V (Fd-3m), (001) surface, 8.0 Å film
functional: TM
computed band gap: 0.00 eV
experimental value: bulk V (phase not stated): band gap 0 eV (metallic, no gap)

Sr2PtNiO6(11-20) slab (R-3, #148), 5.6-Å-thick slab
functional: r²SCAN
computed band gap: 0.28 eV

Zr2Sn3S7Se3 (Cm, #8)
functional: TM
computed band gap: 0.95 eV

Ba4TeI4(110) slab (C2/m, #12), 9.2-Å-thick slab
functional: BEEF-vdW
remark: doubtful: the gap is so narrow that the bands may be crossed or inverted
computed band gap: 0.14 eV